Calculated properties

CaNi2Ge2 [I4/mmm]; r2SCAN (remark: not checked against measurements); resistivity–mean free path product for transport along a, constant-λ approximation 9.04 ×10⁻¹⁶ Ω m²; (ρ₀λ)_c, constant mean free path 11.8 ×10⁻¹⁶ Ω m²; (ρ₀λ)_avg, average over transport directions, constant mean free path 9.80 ×10⁻¹⁶ Ω m²
hexagonal Lu₅Si₃C [P6₃/mcm, No. 193], r2SCAN structure; HSE06; resistivity–mean free path product for transport along a, constant-λ approximation 53.7 ×10⁻¹⁶ Ω m²; (ρ₀λ)_c, constant mean free path 14.9 ×10⁻¹⁶ Ω m²; resistivity-mean free path product ρλ in the constant-λ approximation (from the orientationally averaged conductivity) 28.8 ×10⁻¹⁶ Ω m²
cubic BaHg [Pm3̄m, No. 221], r2SCAN structure; PBEsol; resistivity–mean free path product, constant-λ approximation 14.7 ×10⁻¹⁶ Ω m²
monoclinic Bi₄I [C2/m, No. 12], r2SCAN structure, axes b < c < a; r²SCAN + spin-orbit coupling (remark: without dispersion, so weakly bound layers or chains may lie too far apart); resistivity-mean free path product ρλ in the constant-λ approximation (from the orientationally averaged conductivity) 58.6 ×10⁻¹⁶ Ω m²
TaZn2 [P63/mmc], r2SCAN structure; HSE06; resistivity–mean free path product for transport along a, constant-λ approximation 32.5 ×10⁻¹⁶ Ω m²; (ρ₀λ)_c, constant mean free path 21.5 ×10⁻¹⁶ Ω m²; resistivity-mean free path product ρλ in the constant-λ approximation (from the orientationally averaged conductivity) 27.8 ×10⁻¹⁶ Ω m²
hexagonal Lu₃Ni₇B₂ [P6₃/mmc, No. 194], r2SCAN structure; PBEsol; resistivity–mean free path product for transport along a, constant-λ approximation 23.7 ×10⁻¹⁶ Ω m²; (ρ₀λ)_c, constant mean free path 12.8 ×10⁻¹⁶ Ω m²; resistivity-mean free path product ρλ in the constant-λ approximation (from the orientationally averaged conductivity) 18.5 ×10⁻¹⁶ Ω m²
CaPtGe [Pnma], r2SCAN structure, axes b < a < c; r²SCAN + spin-orbit coupling; resistivity–mean free path product for transport along a, constant-λ approximation 25.2 ×10⁻¹⁶ Ω m²; ρ₀λ product along b (constant mean free path approximation) 13.7 ×10⁻¹⁶ Ω m²; (ρ₀λ)_c, constant mean free path 21.0 ×10⁻¹⁶ Ω m²; resistivity-mean free path product ρλ in the constant-λ approximation (from the orientationally averaged conductivity) 18.7 ×10⁻¹⁶ Ω m²
C14 Laves phase LuRe₂, r2SCAN structure; PBEsol; resistivity–mean free path product for transport along a, constant-λ approximation 13.9 ×10⁻¹⁶ Ω m²; (ρ₀λ)_c, constant mean free path 10.2 ×10⁻¹⁶ Ω m²; resistivity-mean free path product ρλ in the constant-λ approximation (from the orientationally averaged conductivity) 12.4 ×10⁻¹⁶ Ω m²
hexagonal LuAuIn [P6̄2m, No. 189], r2SCAN structure; HSE06; resistivity–mean free path product for transport along a, constant-λ approximation 67.4 ×10⁻¹⁶ Ω m²; (ρ₀λ)_c, constant mean free path 10.7 ×10⁻¹⁶ Ω m²; resistivity-mean free path product ρλ in the constant-λ approximation (from the orientationally averaged conductivity) 24.4 ×10⁻¹⁶ Ω m²
D03 Ni₃Sb, r2SCAN structure; HSE06 (remark: the lattice has imaginary phonons at 295 K in one or more functionals); resistivity–mean free path product, constant-λ approximation 6.74 ×10⁻¹⁶ Ω m²
tetragonal Mg₂Ir₅SiB₂ [P4/mbm, No. 127], r2SCAN structure; PBEsol; resistivity–mean free path product for transport along a, constant-λ approximation 34.7 ×10⁻¹⁶ Ω m²; (ρ₀λ)_c, constant mean free path 17.0 ×10⁻¹⁶ Ω m²; resistivity-mean free path product ρλ in the constant-λ approximation (from the orientationally averaged conductivity) 25.8 ×10⁻¹⁶ Ω m²
orthorhombic La₃B₂N₄ [Immm, No. 71], r2SCAN structure, axes a < b < c; HSE06; resistivity–mean free path product for transport along a, constant-λ approximation 32.0 ×10⁻¹⁶ Ω m²; ρ₀λ product along b (constant mean free path approximation) 45.0 ×10⁻¹⁶ Ω m²; (ρ₀λ)_c, constant mean free path 82.1 ×10⁻¹⁶ Ω m²; resistivity-mean free path product ρλ in the constant-λ approximation (from the orientationally averaged conductivity) 45.7 ×10⁻¹⁶ Ω m²
hexagonal ScRuSi [P6̄2m, No. 189], r2SCAN structure; HSE06; resistivity–mean free path product for transport along a, constant-λ approximation 432 ×10⁻¹⁶ Ω m²; (ρ₀λ)_c, constant mean free path 13.7 ×10⁻¹⁶ Ω m²; resistivity-mean free path product ρλ in the constant-λ approximation (from the orientationally averaged conductivity) 38.6 ×10⁻¹⁶ Ω m²
La3PbC [Pm-3m], r2SCAN structure; r²SCAN + spin-orbit coupling; resistivity–mean free path product, constant-λ approximation 25.8 ×10⁻¹⁶ Ω m²
rhombohedral ZrTi₂Ni₉ [R3̄m, No. 166], r2SCAN structure; HSE06; resistivity–mean free path product for transport along a, constant-λ approximation 52.1 ×10⁻¹⁶ Ω m²; (ρ₀λ)_c, constant mean free path 25.2 ×10⁻¹⁶ Ω m²; resistivity-mean free path product ρλ in the constant-λ approximation (from the orientationally averaged conductivity) 38.4 ×10⁻¹⁶ Ω m²
L12 ScGa₃, r2SCAN structure; HSE06; resistivity–mean free path product, constant-λ approximation 9.30 ×10⁻¹⁶ Ω m²
orthorhombic LaPt [Cmcm, No. 63], r2SCAN structure, axes a < c < b; LAK; resistivity–mean free path product for transport along a, constant-λ approximation 11.3 ×10⁻¹⁶ Ω m²; ρ₀λ product along b (constant mean free path approximation) 15.3 ×10⁻¹⁶ Ω m²; (ρ₀λ)_c, constant mean free path 8.56 ×10⁻¹⁶ Ω m²; resistivity-mean free path product ρλ in the constant-λ approximation (from the orientationally averaged conductivity) 11.1 ×10⁻¹⁶ Ω m²
tetragonal Nb₃Ga₂ [P4/mbm, No. 127], r2SCAN structure; r2SCAN; resistivity–mean free path product for transport along a, constant-λ approximation 24.9 ×10⁻¹⁶ Ω m²; (ρ₀λ)_c, constant mean free path 11.5 ×10⁻¹⁶ Ω m²; resistivity-mean free path product ρλ in the constant-λ approximation (from the orientationally averaged conductivity) 18.0 ×10⁻¹⁶ Ω m²
Rb2Zn5Sb4 [Cmcm], r2SCAN structure, axes b < a < c; PBEsol (remark: without dispersion, so weakly bound layers or chains may lie too far apart; its Fermi surface is small, so slight doping could change this greatly; it has a gap, or nearly one, in some functional, so may be no metal); resistivity–mean free path product for transport along a, constant-λ approximation 153 ×10⁻¹⁶ Ω m²; ρ₀λ product along b (constant mean free path approximation) 319 ×10⁻¹⁶ Ω m²; (ρ₀λ)_c, constant mean free path 199 ×10⁻¹⁶ Ω m²; resistivity-mean free path product ρλ in the constant-λ approximation (from the orientationally averaged conductivity) 204 ×10⁻¹⁶ Ω m²
tetragonal divanadium hydride [I4₁/amd, No. 141], r2SCAN structure; r2SCAN; resistivity–mean free path product for transport along a, constant-λ approximation 6.86 ×10⁻¹⁶ Ω m²; (ρ₀λ)_c, constant mean free path 10.1 ×10⁻¹⁶ Ω m²; resistivity-mean free path product ρλ in the constant-λ approximation (from the orientationally averaged conductivity) 7.67 ×10⁻¹⁶ Ω m²
tetragonal LaRu₄B₄ [P4₂/n, No. 86], r2SCAN structure; LAK; resistivity–mean free path product for transport along a, constant-λ approximation 21.5 ×10⁻¹⁶ Ω m²; (ρ₀λ)_c, constant mean free path 14.2 ×10⁻¹⁶ Ω m²; resistivity-mean free path product ρλ in the constant-λ approximation (from the orientationally averaged conductivity) 18.3 ×10⁻¹⁶ Ω m²
tetragonal HfCo₂Si₂ [I4/mmm, No. 139], r2SCAN structure; HSE06; resistivity–mean free path product for transport along a, constant-λ approximation 18.3 ×10⁻¹⁶ Ω m²; (ρ₀λ)_c, constant mean free path 9.04 ×10⁻¹⁶ Ω m²; resistivity-mean free path product ρλ in the constant-λ approximation (from the orientationally averaged conductivity) 13.6 ×10⁻¹⁶ Ω m²
tetragonal tin monophosphide, r2SCAN structure; PBEsol; resistivity–mean free path product for transport along a, constant-λ approximation 8.94 ×10⁻¹⁶ Ω m²; (ρ₀λ)_c, constant mean free path 62.9 ×10⁻¹⁶ Ω m²; resistivity-mean free path product ρλ in the constant-λ approximation (from the orientationally averaged conductivity) 12.5 ×10⁻¹⁶ Ω m²
rhombohedral Mg₂Ni₃P [R3̄m, No. 166]; RPBE (remark: not checked against measurements); resistivity–mean free path product for transport along a, constant-λ approximation 16.4 ×10⁻¹⁶ Ω m²; (ρ₀λ)_c, constant mean free path 6.25 ×10⁻¹⁶ Ω m²; (ρ₀λ)_avg, average over transport directions, constant mean free path 10.6 ×10⁻¹⁶ Ω m²
Rh7B3 [P63mc], r2SCAN structure; r²SCAN + spin-orbit coupling; resistivity–mean free path product for transport along a, constant-λ approximation 14.7 ×10⁻¹⁶ Ω m²; (ρ₀λ)_c, constant mean free path 18.4 ×10⁻¹⁶ Ω m²; resistivity-mean free path product ρλ in the constant-λ approximation (from the orientationally averaged conductivity) 15.8 ×10⁻¹⁶ Ω m²
Sc3P2 [Pnma], r2SCAN structure, axes b < a < c; HSE06; resistivity–mean free path product for transport along a, constant-λ approximation 62.0 ×10⁻¹⁶ Ω m²; ρ₀λ product along b (constant mean free path approximation) 16.3 ×10⁻¹⁶ Ω m²; (ρ₀λ)_c, constant mean free path 58.5 ×10⁻¹⁶ Ω m²; resistivity-mean free path product ρλ in the constant-λ approximation (from the orientationally averaged conductivity) 31.7 ×10⁻¹⁶ Ω m²
trigonal Ag₅Pb₂O₆ [P3̄1m, No. 162], r2SCAN structure; LAK; resistivity–mean free path product for transport along a, constant-λ approximation 41.9 ×10⁻¹⁶ Ω m²; (ρ₀λ)_c, constant mean free path 80.4 ×10⁻¹⁶ Ω m²; resistivity-mean free path product ρλ in the constant-λ approximation (from the orientationally averaged conductivity) 49.9 ×10⁻¹⁶ Ω m²
tetragonal HfCuGe₂ [P4/nmm, No. 129], r2SCAN structure; LAK; resistivity–mean free path product for transport along a, constant-λ approximation 11.9 ×10⁻¹⁶ Ω m²; (ρ₀λ)_c, constant mean free path 20.3 ×10⁻¹⁶ Ω m²; resistivity-mean free path product ρλ in the constant-λ approximation (from the orientationally averaged conductivity) 13.8 ×10⁻¹⁶ Ω m²
hexagonal LiCu₂Sn [P6₃/mmc, No. 194], r2SCAN structure; r2SCAN; resistivity–mean free path product for transport along a, constant-λ approximation 14.0 ×10⁻¹⁶ Ω m²; (ρ₀λ)_c, constant mean free path 12.3 ×10⁻¹⁶ Ω m²; resistivity-mean free path product ρλ in the constant-λ approximation (from the orientationally averaged conductivity) 13.4 ×10⁻¹⁶ Ω m²
tetragonal NaAlGe [P4/nmm, No. 129], r2SCAN structure; HSE06; resistivity–mean free path product for transport along a, constant-λ approximation 77.0 ×10⁻¹⁶ Ω m²; (ρ₀λ)_c, constant mean free path 911 ×10⁻¹⁶ Ω m²; resistivity-mean free path product ρλ in the constant-λ approximation (from the orientationally averaged conductivity) 111 ×10⁻¹⁶ Ω m²
Rb3Cu8S6 [C2/m], r2SCAN structure, axes b < c < a; PBEsol; resistivity-mean free path product ρλ in the constant-λ approximation (from the orientationally averaged conductivity) 50.7 ×10⁻¹⁶ Ω m²
tetragonal Pt₅AgSi [P4/mmm, No. 123]; RPBE (remark: not checked against measurements); resistivity–mean free path product for transport along a, constant-λ approximation 8.60 ×10⁻¹⁶ Ω m²; (ρ₀λ)_c, constant mean free path 8.60 ×10⁻¹⁶ Ω m²; (ρ₀λ)_avg, average over transport directions, constant mean free path 8.60 ×10⁻¹⁶ Ω m²